{"formula": "hydroxylated α-cristobalite SiO2(101) (single silanols, 4.9 OH/nm²)", "case": "band of the Si-O stretch of O bonded to Si and Y (the lower in wavenumber of 2 such; one mode per cell) at the reacting site before the step Y-O-H* + HfCl4 → Y-O-HfCl3* + HCl (earlier: YCp3 binds at O-H and loses Cp as CpH, then H2O replaces the grafted group's Cp with OH, releasing CpH (twice)), in-plane cell area of 1.6 nm²", "xc": "r2SCAN+rVV10", "remark": "one OH had gained or lost an atom beforehand, which the equation doesn't show; noisy force constants", "Cartesian IFC between the bonded atoms in the bond direction [eV/Å²]": 31.8, "share of the assigned vibration in the band [%]": 80}
{"formula": "sapphire (Al2O3)", "case": "Cr_{Al} defect, charge -2, spin 5/2, about C3 symmetry, nucleus: O with 4 Al at 1.86 to 1.98 Å, 2.99 Å from the atom with the most spin, mean of 3 alike", "xc": "HSE06", "¹⁷O A_iso [MHz]": -4.55, "¹⁷O dipolar hyperfine coupling T (A∥ = a_iso + 2T) [MHz]": -0.74, "quadrupolar coupling constant χ of oxygen-17 [MHz]": 2.27, "asymmetry of the EFG tensor": 0.42, "Voronoi atomic spin population ρ [electrons]": 0.030, "s-projected spin magnetization within the atom's PAW sphere [electrons]": 0.002}
{"formula": "reaction Cu(dmap)2* → Cu(CH3N(CH3)CH2C(CH3)O)(dmap)* + H* on Al-terminated θ-CuAl2(001) precovered with 2.7 CH3CH(CH2)CH3 per nm², dmap being 1-dimethylamino-2-propoxide", "case": "1.83 nm² cell, dmap: 1-dimethylamino-2-propoxide", "xc": "RPBE//rev-vdW-DF2", "remark": "the surface itself rearranges; the search may have missed a lower arrangement of the layer; any barrier to entering the layer is left out", "ETS − E(gas-phase reactant) [eV]": 1.37}
{"formula": "HfZrO4", "sg": "Pc", "case": "Ga on Hf's site next to La on Zr's site, polar orthorhombic phase, Hf and Zr in alternate (001) planes, charge -1, spin 1/2, about C1 symmetry", "xc": "PBEsol on HSE06 geometries", "remark": "this charge is never the stable one", "integrated spin density summed over all Ga sites [electrons]": 0.00, "integrated spin density summed over all Hf sites [electrons]": 0.00, "integrated spin density summed over all La sites [electrons]": 0.02, "integrated spin density summed over all O sites [electrons]": 1.00, "integrated spin density summed over all Zr sites [electrons]": -0.02}
{"formula": "vitreous Nb2O5", "case": "reaction Nb-O + HF → Nb-F + H-O of one molecule with one Nb-O bond, one bond chosen for a low-lying TS, d(Nb–O) = 3.99 Å, ∠Nb–O–Nb = 55° and 167° from this bond, 6 O on the attacked Nb, 2 Nb on the leaving O", "xc": "PBE0-D3(BJ) on r2SCAN+rVV10 geometries", "remark": "a learned potential made the glass; the molecule falls apart with no barrier; the attacked bond doesn't fully break", "calculated Eg (supercell, Γ, product state) [eV]": 4.87}
{"formula": "near-interfacial V_O defect with one N atom added, a-HfO2 on a-SiO2", "case": "depth in a-HfO2 = 5.5 Å, relative to interface 1", "xc": "HSE06", "remark": "one site in one model; the defect moves or rebonds away from this site; this method missed its lab check", "isotropic N-14 hyperfine coupling constant of the atom with the largest spin density, charge state +4 [MHz]": 37.4}
{"formula": "hydroxylated monoclinic ZrO2(001), with 7.5 bridging OH per nm²", "case": "band of the symmetric Zr-O stretch of OH bonded to Hf and two Zr (one mode per cell) at the reacting site after the step O-H* + HfCl4 → O-HfCl3* + HCl, 1.1 nm² cell", "xc": "PBEsol", "remark": "not checked against measurements; the product may have lower forms; less sure, as it couples to atoms that were held; rough, from few k-points", "IIR per cell (in-plane, x + y) [km/mol]": 13}
{"formula": "zinc-blende GaAs", "case": "Na_{Ga} defect, total magnetic moment 1 μB for q = -1 and 0 μB for q = -2", "xc": "HSE06", "remark": "such energies were too low in their lab check", "vertical optical emission energy, conduction band to defect, charge -1 before capture [eV]": 0.58, "vertical valence-band-to-defect transition energy, initial charge -1 [eV]": 0.77}
{"formula": "amorphous Y2O3", "case": "one Ar atom, at one cell's lowest site, centred 1.04 Å from the nearest atom of the undisturbed glass, closest contact Ar to O 2.84 Å, at rest", "xc": "r2SCAN+rVV10", "remark": "a learned potential made the glass; bonds of the glass change", "net Bader charge of the argon atom [e]": -0.06, "largest single-atom displacement of the glass network [angstrom]": 1.92, "strain energy of the glass network [eV]": 0.20, "strain energy remaining after removal of the gas [eV]": 0.03}
{"formula": "wurtzite AlN", "case": "Os_{Al} defect, charge -2, spin 3/2, about C3v symmetry, nucleus: Al with 4 N at 1.83 to 1.92 Å, 3.09 Å from the atom with the most spin, mean of 6 alike", "xc": "HSE06", "remark": "the isotropic part lacks core polarization", "isotropic component of the aluminum-27 hyperfine interaction [MHz]": -1.98, "²⁷Al dipolar hyperfine coupling b (A∥ = a_iso + 2b) [MHz]": 0.66}
{"formula": "zb-Al0.67Sc0.33N supercell whose cation sublattice is 8.33% zinc and whose anion sublattice is 8.33% oxygen", "case": "zero pressure, one Al28Sc16Zn4N44O4 SQS", "xc": "LDA", "remark": "not checked against measurements", "ΔE relative to wurtzite [meV per formula unit]": 106.6}
{"formula": "one adsorbed Au atom on the bare (110) surface of InAs", "xc": "transition-state theory on r2SCAN+rVV10", "remark": "this method missed its lab check on barriers; the adatom is metastable, as it's lower once it enters or rearranges the surface; the program warned about an electronic state", "adatom hop rate per path along the easy diffusion direction at 25 °C [s⁻¹]": 8.7e+09, "adatom hop rate per path along the easy diffusion direction at 100 °C [s⁻¹]": 2.3e+10}
{"formula": "W diffusion along the coincidence interface of Mo(110) with Si-terminated 3C-SiC(111)", "case": "matched at 6:5 surface cells, rotated by 19.5°, SiC strained by 2.3% and 0.2%", "xc": "PBEsol", "remark": "the same calculation in r2SCAN missed its lab check; an idealized interface", "E_segr vs the solute in its ground-state site in bulk Mo (<0 = bound) [eV]": 0.00}
{"formula": "diamond cubic Si", "case": "nearest-neighbor Te_{Si}–Bi_{Si} pair, total magnetic moment 0 μB for q = +3 and 1 μB for q = +2", "xc": "r2SCAN", "remark": "one charge is never the lowest (negative U); the pair isn't bound at some charges; other motions may carry the capture; one charge would lose its carrier to a band; such barriers missed their lab check, and real ones can be far lower", "Marcus barrier for electron capture in charge state +3 [eV]": 0.98}
{"formula": "(SH + H)/Ge(100)-(2×1) (one pair per dimer, all SH on one side of the row)", "case": "surface S atom (bonded to Ge, and to In of the adsorbate; accepting an H bond from S; 0.1 Å below the adsorbate-free surface's top heavy atom) beside the adsorbed product of the step S-H* + InMe3 → S-InMe2* + CH4, coverage = 0.78/nm2", "xc": "PBEsol ΔSCF on r2SCAN+rVV10 geometries", "remark": "its lab check passed, but had no case like this; the product may have lower forms", "binding energy Eb of the sulfur 2p3/2 level with respect to the vacuum level of the surface without adsorbates (calibrated to one measured line) [eV]": 166.02}
{"formula": "amorphous In-Ga-Zn oxide (In:Ga:Zn = 2:3:1)", "case": "O atom (neighbours Ga at 1.81 Å (which has 4 O), Ga at 1.97 Å (6 O), In at 2.16 Å (6 O)), defect-free, quenched sample 4, 1 eV broadening, energy scale calibrated to ZnO's measured peak", "xc": "r2SCAN with a full core hole", "remark": "not checked against measurements; a learned potential made the glass", "maximum cross-section σ_max of the 1st of 2 O K-edge absorption peaks [Mb]": 0.96, "O K-edge XAS peak cross-section (peak 2 of 2) [Mb]": 1.03}
{"formula": "amorphous InGaZnO4 with 6.9 OH per nm²", "case": "band of the Si-O stretch of O bonded to Ga and Si (mixed with the Ga-O stretch of O bonded to Ga and Si; one mode per cell) at the reacting site before the step O-SiH3* + H2O → O-SiH2(OH)* + H2 (earlier: SiH3(NiPr2) binds at O-H and loses NiPr2 as HNiPr2), 1.2 nm² cell", "xc": "PBEsol", "remark": "such values missed their lab check in r2SCAN+rVV10; one small patch, and a learned potential made the glass", "ν̃_harm [cm-1]": 978}
{"formula": "amorphous InGaO_x (In/Ga = 1/5)", "case": "O atom (bonded to 1 In and 2 Ga; 3.56 Å from the defect) (the higher in coupling of 2 such) at an O vacancy holding one H (charge +1; as H on metal; the missing O was bonded to 3 Ga; nearest metals Ga at 1.8 Å, Ga at 1.9 Å, Ga at 2.2 Å, Ga at 3.6 Å and Ga at 3.8 Å)", "xc": "r2SCAN", "remark": "such values missed their lab check; a learned potential made the glass", "¹⁷O quadrupole coupling C_Q (eQV_zz/h) [MHz]": 5.54, "asymmetry ηQ of the quadrupole coupling tensor": 0.13}
{"formula": "reaction AlH3(N(CH3)3)* → AlH2(N(CH3)3)* + H* on Al-terminated D023-ZrAl3(110)", "xc": "optB88-vdW//rev-vdW-DF2", "remark": "the same calculation in rev-vdW-DF2 missed its lab check; only an estimate, as no saddle converged", "activation energy from the adsorbed reactant [eV]": 0.08, "ETS − E(gas-phase reactant) [eV]": -1.57}
{"formula": "product complex of the gas-phase protolysis Ru(CH2CHCH2)2(cod) + CH3OH → Ru(CH2CHCH2)(CH3O)(cod) + CH3CHCH2", "case": "singlet; cod: 1,5-cyclooctadiene", "xc": "ωB97X-D3(BJ)", "distance between the Ru and C atoms whose bond is broken in the reaction [angstrom]": 2.40, "Ru–C Mayer BO (bond cleaved in the reaction)": 0.82, "distance between the H and O atoms whose bond is broken in the reaction [angstrom]": 3.58, "H–O Mayer BO (bond cleaved in the reaction)": 0.00, "ruthenium–oxygen distance for the bond that the reaction forms [angstrom]": 2.07, "Mayer bond order for the ruthenium–oxygen bond established in the course of the reaction": 0.57}
{"formula": "Ni3Si", "sg": "Pm-3m", "case": "Au_{Ni} defect", "xc": "optB86b-vdW on r2SCAN geometries", "remark": "not checked against measurements", "defect formation energy of dissolved Au, chemical potentials fixed by bulk Au and bulk Ni [eV]": 1.35}
{"formula": "an extra Ru atom in amorphous Ge2As3Se5", "case": "charge 0, mean over cells' lowest sites", "xc": "r2SCAN", "remark": "not checked against measurements; a learned potential made the glass; the guest binds to a flaw of the glass in some cells; the glass settled further in some cells", "insertion energy relative to bulk Ru [eV]": -0.01, "solution energy relative to a free Ru atom [eV]": -6.28}
{"formula": "Al(C2H5)3(ads) → Al(C2H5)2(ads) + C2H5(ads) on CoAl(110) (Al/Co termination, Al precoverage 14.3 nm⁻²)", "case": "in-plane cell area 0.91 nm²", "xc": "RPBE//rev-vdW-DF2", "remark": "an adsorbed state may be short-lived; it may split as it lands; the saddle has no imaginary mode on a rigid slab; the top lies below the separated reactants or products", "activation energy from the adsorbed reactant [eV]": -0.01}
{"formula": "regular In–O bond near the Al2O3/cation-terminated In0.5Ga0.5As(001) interface", "case": "0.5 Å into the amorphous Al2O3 from interface 1, the upper cation-terminated (001) face of In0.5Ga0.5As against Al2O3, total charge 0, reaction: In-O + H2O → In-OH + H-O", "xc": "r2SCAN+rVV10 + transition-state theory with a kT/h prefactor", "remark": "one path at one site in one model; not checked against measurements", "log10(kf/s⁻¹) with zero-point energy correction at 125 °C": 7.0, "log10(kf/s⁻¹) with zero-point energy correction at 400 °C": 9.7}